Q: What does r2SCAN+rVV10 give for CaKP in P4/nmm?
A: The volume is 30.8 Å³/atom.

Task: estimate the r2SCAN+rVV10 result for Pa2SBr2 in R-3m.
Answer: sizes of spin moments (with spin-orbit coupling, Pa) 0.82 μB

Q: What does DFT (r2SCAN) give for ErPdSn in P-62m?
A: The electrons per atom (filled shells, Er 5d) is 2.1, the band centre from the Fermi level (filled shells, Er 5d) is -2.52 eV, the electrons per atom (filled shells, Pd 4d) is 9.3, the band centre from the Fermi level (filled shells, Pd 4d) is -3.63 eV, the electrons per atom (filled shells, Sn 5s) is 1.3 and the band centre from the Fermi level (filled shells, Sn 5s) is -7.85 eV.

Task: estimate the DFT (r2SCAN) result for SnAsO5H in P-1.
Answer: electrons per atom (filled shells, Sn 5s) 0.6, band centre from the valence band top (filled shells, Sn 5s) -7.18 eV, electrons per atom (filled shells, Sn 5p) 0.9, band centre from the valence band top (filled shells, Sn 5p) -4.47 eV, electrons per atom (filled shells, H 1s) 0.3 and band centre from the valence band top (filled shells, H 1s) -5.84 eV